ωB97M-V//ωB97X-D3(BJ) predicts that the breakup of a free Bi(SiH3) molecule into atomic bismuth and SiH3⁻ on electron capture (remark: not checked against measurements) has a thermochemical threshold energy at 0 K of 0.62 eV.
a mean-field microkinetic model on RPBE//rev-vdW-DF2 (worse than guessing on published processes) gives thermal ALD of Mo on Mo(110) from Mo(acac)3, then (CH3)2NNH2 (doses: 10 Pa for 2 s then 100 Pa for 10 s, with 5 s purges, acac: acetylacetonate) (remark: this model missed its lab check; the precursor already loosens a ligand as it lands; the model has no sink for the precursor's carbon, so any that stays limits growth; no growth of Mo, with solid C favoured; that may be false, as this functional puts deposition too far uphill) a net Mo growth per cycle (100 °C) of 0.00 atoms/nm², a net Mo growth per cycle (200 °C) of 0.00 atoms/nm² and a net Mo growth per cycle (300 °C) of 0.00 atoms/nm².
LAK with a full core hole on r2SCAN geometries gives an O atom (neighbours Ga at 1.83 Å (which has 5 O), In at 2.11 Å (6 O), In at 2.13 Å (5 O)) in low-density amorphous InGaZnO4 (5.53 g/cm³) (melt-quench model no. 2, without defects, 1 eV smearing, energy calibration from the experimental ZnO peak position) (remark: not checked against measurements; a learned potential made the glass) a peak cross-section of the O K-edge absorption (1st of 4 peaks) of 1.06 Mb, a peak cross-section of the O K-edge absorption (2nd of 4 peaks) of 0.63 Mb, a peak cross-section of the O K-edge absorption (3rd of 4 peaks) of 0.73 Mb and a peak cross-section of the O K-edge absorption (4th of 4 peaks) of 0.38 Mb.
RPBE//rev-vdW-DF2 gives the SiF2 adsorbate on Ru(0001) (remark: the same calculation in rev-vdW-DF2 missed its lab check) an adsorption energy (negative if bound) of -2.25 eV and a formation energy (against HF(g), SiH4(g) and H2(g)) of -3.14 eV.
rev-vdW-DF2 predicts that the CH3CHC(O)CHCHCHCH adsorbate on Ir(111) (remark: this method missed its lab check) has a formation energy (against CH4(g), H2O(g) and H2(g)) of 5.43 eV.
PBEsol (partly with r2SCAN force constants) + T-matrix and Boltzmann transport predicts that a Ta_C center in 3C-carborundum (defect charge +1, Ta in a relaxed off-site position, scattering by free carriers excluded, 1e20 defects per cm³, at 300 K within the RTA) (remark: the same calculation in r2SCAN missed its lab check on dopants that give free carriers; the defect's scattering is probably a little low; may not be converged in the phonon mesh; from a small supercell, whose images affect the defect strongly) has a phonon frequency (below which 50% of the heat is carried) of 2.5 THz and a phonon mean free path (below which 50% of the heat is carried) of 210 nm.
r2SCAN+rVV10 gives an individual Mo atom on the (100) surface of Ta a distance to the nearest Ta atom (at its lowest site) of 2.57 Å, a height above the clean surface's outermost atom (at its lowest site) of 1.48 Å, a Bader charge (at its lowest site) of -0.78 e and a magnitude of its Hirshfeld spin moment (at its lowest site) of 0.00 μB.
HSE06 on r2SCAN+rVV10 geometries gives an m-ZrO2 (010) slab in vacuum (P21/c, 6 cation layers) (bare 1×2 slab) (remark: not checked against measurements; the k-mesh can miss a band edge) an electron affinity (from the bulk band edge, mean of both faces) of 3.60 eV.
DFT-HSE06 predicts that a Cu_Hf center in monoclinic hafnium(IV) oxide (charge 0, spin 1/2, about C1 symmetry, nucleus: O with 1 Cu at 1.86 Å and 2 Hf at 2.13 to 2.17 Å, 2.77 Å from the atom with the most spin) (remark: a lower, rearranged state exists) has an isotropic ¹⁷O hyperfine coupling a of -6.80 MHz, an axial ¹⁷O hyperfine coupling b (A∥ = a + 2b) of -4.32 MHz, a quadrupole coupling eQVzz/h of ¹⁷O of -7.26 MHz, a field-gradient asymmetry η of 0.48, a net spin on the atom (in its Voronoi cell) of 0.025 electrons and a net s spin on the atom (in its PAW sphere) of 0.001 electrons.
optB88-vdW//r2SCAN+rVV10 gives the reaction Ru(chd)(CO)2* + H2 → Ru(chd)(CO)2(H2) (which leaves the surface) on amorphous SiO2 with 4.1 OH per nm², carrying the product of Ru(chd)(CO)3 → Ru(chd)(CO)2* + CO (cell footprint 1.45 nm²) (remark: not checked against measurements; one patch of a glass that a learned potential made; the precursor's own reaction is doubtful; the slab has a lower form) a reaction energy (from the separated reactants to the adsorbed products) of -0.28 eV, a reaction energy (from the separated reactants to the separated products) of 0.58 eV and a desorption energy of the gaseous product of 0.87 eV.
BEEF-vdW on rev-vdW-DF2 geometries gives an ordered monolayer of the silanetriol C12H12O3Si (O-H* + R-Si(OH)3 → O-Si(OH)2R* + H2O, R = biphenyl-4-yl) on β-Si3N4(0001) (6.0 OH/nm², 6.0 NH/nm²) (2 molecules per square nanometre, with 1 in the computational cell) (remark: this kind of calculation missed its lab check; such changes were mostly too negative; the silanes aren't cross-linked) a change in work function on coating (the step in the vacuum level, with no band bending) of -1.52 eV.
DFT-r2SCAN predicts that germanium (Fd-3m) (tensile axis ∥ [100], all other σij = 0) has a strain energy (at 30% tensile strain) of 491.8 meV/atom.
harmonic transition-state theory on r2SCAN+rVV10//rev-vdW-DF2 predicts that the reaction C2H5* → CH3CH* + H* on Si-terminated Mo3Si(110) (remark: the same calculation in rev-vdW-DF2 missed its lab check on barriers) has a log10 of the forward rate constant in s⁻¹ (200 °C) of 3.8, a log10 of the forward rate constant in s⁻¹ (300 °C) of 5.3, a log10 of the forward rate constant in s⁻¹ (400 °C) of 6.4 and a log10 of the backward rate constant in s⁻¹ (300 °C, per site at unit coverages) of 11.0.
DFT-HSE06 predicts that elemental gallium (Cmce) (r²SCAN geometry, a < c < b setting) has a ballistic conductance per area (across the (111) plane) of 0.442 ×10¹⁵ S/m².
PBEsol ΔSCF on r2SCAN+rVV10 geometries gives a Ge atom (in GeH3; bonded to 3 H, and to Si and 2 Ni of the surface) of reacted GeH4 (split into GeH3 (on Ni and Si) and H (on Si)) on bare Pnma-NiSi(010) (shortest cell edge along b) (coverage 0.89 × 10¹⁴ cm⁻²) (remark: not checked against measurements; the thin slab distorts; the surface is metastable, as it has a lower form; a 3p hole stands in for the 3d one; other products may be lower) a core-level Ge 3d5/2 binding-energy shift (relative to Ge bonded to 4 H in gaseous GeH4, after adding the adsorbate-free surface's work function) of -2.31 eV.
HSE06 on r2SCAN geometries predicts that an In atom (bonded to 6 O; 3.59 Å from the defect) at an O vacancy (charge +2; the missing O was bonded to 1 In and 2 Zn; nearest metals Zn at 2.2 Å, Zn at 2.3 Å, In at 2.4 Å, Zn at 3.1 Å and In at 3.1 Å) in amorphous In-Ga-Zn oxide (In:Ga:Zn = 2:1:3) (remark: such values missed their lab check, which had only other elements; a learned potential made the glass) has a quadrupole coupling C_Q of ¹¹⁵In of 209 MHz.
DFT-r2SCAN gives an O atom (bonded to 2 Ga and 1 Zn; 3.61 Å from the defect) at an O vacancy (charge 0; the missing O was bonded to 2 In and 2 Zn; nearest metals In at 1.7 Å, Zn at 2.1 Å, In at 2.2 Å, Zn at 2.6 Å and Ga at 3.2 Å) in a-In–Ga–Zn–O with cation ratio In:Ga:Zn = 3:1:1 (remark: not checked against measurements; a learned potential made the glass; with the core hole its sign may differ) an initial-state O 1s binding-energy shift (relative to its element's mean in the defect-free film) of 0.26 eV and an initial-state O 1s binding-energy shift (relative to the same atom without the defect) of 0.09 eV.
transition-state theory on optB88-vdW//r2SCAN+rVV10 gives the reaction [C5H7O2]* + Ru(tmm)(CO)3 → [C5H7O2]Ru(tmm)(CO)2* + CO (Ru(tmm)(CO)3 = tricarbonyl(trimethylenemethane)ruthenium) at a full inhibitor layer of acetylacetone (enol) (bound by Hacac → C5H7O2* + H*; 2.6 per nm²), less one molecule per cell, on clean (001) surface of C54-type TiSi2 (surface cell area 1.57 nm², p = 10 Pa) (remark: not checked against measurements; an upper limit; from a constrained structure, not a true saddle; the slab has a lower form; the top may be a constrained point on the way into the layer; with estimated vibrations) a log10 of the rate constant of the reaction from the adsorbed state in s⁻¹ (250 °C) of -4.8.
ωB97M-V//ωB97X-D3(BJ) gives the gas-phase DEA channel GaH3(py) + e⁻ → H⁻ + GaH2(py) (py: pyridine) (remark: not checked against measurements) a thermochemical threshold energy at 0 K of 2.70 eV.
DFT-r2SCAN gives the polar Pca2₁ phase of ZrO2 with 3.12 cat.% Sc and 3.12 cat.% Ta (fully relaxed, one Zr30ScTaO64 SQS, lowest unconstrained polarization switching pathway found for 32 f.u.) (remark: not checked against measurements) a switching barrier of 38.5 meV per formula unit.
ωB97X-D3(BJ) predicts that gaseous NbF5⁺ (doublet, cation of: niobium pentafluoride) has a zero-point energy of 0.286 eV, a lowest harmonic wavenumber of 56 cm-1 and a highest harmonic wavenumber of 830 cm-1.
ωB97M-V/C-PCM//B3LYP-D4 gives the aqueous cleavage of the Si-O bond of Si(OH)2F-OSiH3 (a cluster model of SiO2) by water (helped by HF) (3 further explicit waters, etchant at 1 mol/L, associative path) (remark: this method missed its lab check) a Gibbs energy of the reactant complex relative to the separated reactants (25 °C) of 23.1 kJ/mol, a Gibbs energy of the first transition state relative to the separated reactants (Si-O forms and H transfer, 25 °C) of 79.2 kJ/mol, a Gibbs energy of the first intermediate relative to the separated reactants (adduct, 25 °C) of 70.6 kJ/mol, a Gibbs energy of the second intermediate relative to the separated reactants (adduct, 25 °C) of 62.4 kJ/mol, a Gibbs energy of the third transition state relative to the separated reactants (Si-O breaks, 25 °C) of 61.9 kJ/mol and a Gibbs energy of the product complex relative to the separated reactants (25 °C) of 39.1 kJ/mol.
LAK predicts that C14 Laves phase BaMg2 (r2SCAN-optimized geometry) has a product ρλ of resistivity and mean free path (constant mean free path, along a) of 18.3 ×10⁻¹⁶ Ω m², a product ρλ of resistivity and mean free path (constant mean free path, along c) of 54.7 ×10⁻¹⁶ Ω m² and a product ρλ of resistivity and mean free path (constant mean free path, from the conductivity's mean over directions) of 23.6 ×10⁻¹⁶ Ω m².
ωB97M(2)//PBE0-D3(BJ) gives the gas-phase reaction TiCp(OiPr)3 → TiCp(OH)(OiPr)2 + propene (remark: not checked against measurements) a reaction enthalpy at 298 K of 77.3 kJ/mol.